Calculated properties

formula & space group & theory & magnetic anisotropy constant [MJ/m³] & magnetic anisotropy energy [meV per magnetic atom] \\
\hline
ordered VFe2Ge0.5Si0.5 & No. 123 & r²SCAN+SOC & 0.012 & 0.0017 \\
CsMnInTe3 & No. 15 & r²SCAN+SOC & 0.00 & 0.00 \\
VSiF6 & No. 148 & r²SCAN+SOC & -0.012 & -0.0068 \\
SrFeCmHfO6 & No. 216 & r²SCAN+SOC & 0.20 & 0.079 \\
Zr2FePd9 & P4/mmm & r²SCAN+SOC & 0.035 & 0.041 \\
Mn2CoGa & No. 44 & r²SCAN+SOC & 0.19 & 0.021 \\
V2Ni8B & Immm & r²SCAN+SOC & 0.0074 & 0.0027 \\
ordered TiMnFeGe0.5Si0.5 & No. 115 & r²SCAN+SOC & -0.027 & -0.0045 \\